Computed values

Q: What does LDA give for a 2D sheet of ordered MoSe1.5S0.5 (remark: doubtful: the cell and its end members may not have kept one structure)?
A: The energy of mixing from MoS2 and MoSe2 as such sheets is 1.190 meV/atom.

Task: estimate the rSCAN result for a 2D sheet of ordered MoSe0.5S1.5 (remark: doubtful: it includes the strain energy of another functional's geometry).
Answer: energy of mixing from MoS2 and MoSe2 as such sheets 2.119 meV/atom